Simulation summary

Within RPBE//rev-vdW-DF2, CH2NH2 adsorbed on Si-terminated HfSi(210) (axes b < c < a) (remark: the same calculation in rev-vdW-DF2 missed its lab check) is found to have an E_form (ref. CH4(g), NH3(g), H2(g)) of 1.38 eV. the reaction HF* → F* + H* on Ir(211) precovered with 14.6 F per nm² (1.09 nm² cell) was studied in optB88-vdW//rev-vdW-DF2 (remark: not checked against measurements; an adsorbed state may be short-lived; the layer rearranges into a higher form than its reference, and a lower one may exist; the layer has a lower arrangement that the search missed), where its ΔE of reaction with adsorbates at infinite separation equals 1.14 eV. Within PBEsol ΔSCF on r²SCAN+rVV10 geometries, a C atom (bonded to 2 H, O and C) of intact adsorbed EtOH on bare Al(111) (coverage 0.91 per nm²) (remark: its lab check passed, but had no case like this; the hole is probably overscreened in this small cell) is found to have a C 1s BE (vs. EF, one-point calibration to experiment) of 287.25 eV. Within scalar-relativistic CCSD(T), a free pair of neutral strontium and bismuth atoms (spin treatment: unrestricted, state: lowest found) (remark: unlike r2SCAN's) is found to have a number of excess majority-spin electrons at a distance of 0.45 Å of 7.